crystal & space group & case & functional & remark & lowest ω_opt(Γ) (< 0 if imaginary) [cm-1] \\
\hline
AlInGa4As6 & #8 & +3.6% biaxial (001) strain at constant perpendicular cell length & MACE-MPA-0 (machine-learned potential) & - & 57.47 \\
Ca2LaGeP & #99 & - & SevenNet-0 (machine-learned potential) & doubtful: it relaxed to a cell whose proportions differ from the given one's by over 8% & 32.22 \\
Al4Sb3P & #215 & [111] axis strained uniaxially by +3% & PBEsol & - & 67.20 \\
PdMnSb & #216 & fixed NiMnSb cell & PET-OMat-S (machine-learned potential) & - & 206.6 \\
Cu2BiGaO4 & #164 & - & LDA & - & 22.80 \\
InAlN2 & #26 & - & PET-OMat-S (machine-learned potential) & - & 94.44 \\
AgS4I & I41/a & - & PET-OMat-S (machine-learned potential) & - & -117.1 \\
NiSnN2 & #156 & - & PET-OMat-S (machine-learned potential) & - & 73.80 \\
Sr2HfNbO6 & P4/m & - & MACE-MPA-0 (machine-learned potential) & - & 44.58 \\
La2MnAlO6 & #123 & - & PET-OMat-S (machine-learned potential) & - & 58.25 \\
aluminum nitride & - & - & PBE & - & 239.1 \\
Co2NiSn6 & P-3m1 & - & PET-OMat-S (machine-learned potential) & - & 58.31 \\